First-principles data

CoIrNiPtCu₆ in Pm, 1:1 superlattice
functional: PBEsol
mean distance from Co to its 12 nearest neighbours: 2.565 Å
mean distance from Ir to its 12 nearest neighbours: 2.570 Å

CoNiPt2 in Pmmm, 1 + 1 superlattice
functional: PBEsol
mean distance from Co to its 12 nearest neighbours: 2.631 Å